First-principles data

1. B$_{26}$C$_{65}$N$_{9}$ glass (at.%, 2.944 g/cc): r2SCAN+rVV10 (remark: a learned potential made the glass) elastic modulus (E) 527 GPa, average coordination number Z 3.69, average bond length 1.546 Å, energy of formation ΔE$_{f}$ 0.327 eV per atom, P 12 GPa
2. C$_{87}$H$_{8}$Si$_{5}$ glass (2.998 g/cc): r2SCAN+rVV10 (remark: a learned potential made the glass) elastic modulus (E) 541 GPa, average coordination number Z 3.75, average bond length 1.568 Å, energy of formation ΔE$_{f}$ 0.550 eV per atom, P 13 GPa
3. B$_{57}$C$_{21}$N$_{16}$Si$_{6}$ glass (3.055 g/cc): r2SCAN+rVV10 (remark: a learned potential made the glass) elastic modulus (E) 476 GPa, average coordination number Z 4.60, average bond length 1.677 Å, energy of formation ΔE$_{f}$ -0.00144 eV per atom, P 18 GPa
4. H$_{48}$B$_{22}$N$_{22}$C$_{8}$ glass (1.651 g/cc): r2SCAN+rVV10 (remark: a learned potential made the glass) elastic modulus (E) 80.9 GPa, average coordination number Z 3.47, average bond length 1.494 Å, energy of formation ΔE$_{f}$ -0.496 eV per atom, P 3.7 GPa
5. B$_{26}$C$_{57}$N$_{17}$ glass (at.%, 3.122 g/cc): r2SCAN+rVV10 (remark: a learned potential made the glass) elastic modulus (E) 608 GPa, average coordination number Z 3.73, average bond length 1.536 Å, energy of formation ΔE$_{f}$ 0.191 eV per atom, P 17 GPa
6. Si$_{62}$C$_{14}$N$_{18}$O$_{6}$ glass (at.%, 2.230 g/cc): r2SCAN+rVV10 (remark: a learned potential made the glass) elastic modulus (E) 124 GPa, average bond length 2.018 Å, energy of formation ΔE$_{f}$ -0.312 eV per atom, P -5.4 GPa
7. B$_{42}$C$_{22}$N$_{36}$ glass (at.%, 3.137 g/cc): r2SCAN+rVV10 (remark: a learned potential made the glass) elastic modulus (E) 571 GPa, average coordination number Z 3.79, average bond length 1.553 Å, energy of formation ΔE$_{f}$ -0.416 eV per atom, P 13 GPa
8. B$_{50}$C$_{50}$ glass (2.099 g/cc): r2SCAN+rVV10 (remark: a learned potential made the glass) elastic modulus (E) 233 GPa, average coordination number Z 3.73, average bond length 1.598 Å, energy of formation ΔE$_{f}$ 0.365 eV per atom, P -1.7 GPa
9. amorphous C58B42 at 1.859 g/cm³: r2SCAN+rVV10 (remark: a learned potential made the glass) elastic modulus (E) 188 GPa, average coordination number Z 3.37, average bond length 1.563 Å, energy of formation ΔE$_{f}$ 0.442 eV per atom, P -4.7 GPa
10. N$_{54}$Si$_{46}$ glass (3.144 g/cc): r2SCAN+rVV10 (remark: a learned potential made the glass) elastic modulus (E) 276 GPa, average bond length 1.779 Å, energy of formation ΔE$_{f}$ -0.972 eV per atom, P 1.7 GPa
11. Si$_{33}$N$_{17}$O$_{10}$H$_{40}$ glass (at.%, 2.318 g/cc): r2SCAN+rVV10 (remark: a learned potential made the glass) elastic modulus (E) 89.5 GPa, average bond length 1.774 Å, energy of formation ΔE$_{f}$ -0.705 eV per atom, P 6.6 GPa
12. C$_{80}$B$_{15}$Si$_{5}$ glass (2.049 g/cc): r2SCAN+rVV10 (remark: a learned potential made the glass) elastic modulus (E) 209 GPa, average coordination number Z 3.21, average bond length 1.536 Å, energy of formation ΔE$_{f}$ 0.513 eV per atom, P -2.0 GPa